DFT results

rev-vdW-DF2 gives O2 on Rh(111) in the presence of preadsorbed Cp (1.9 × 10¹⁴ cm⁻²) (A = 1.57 nm²) a minimum adsorbate–surface O–Rh distance of 1.99 Å and an O–O bond length in the adsorbate of 1.45 Å.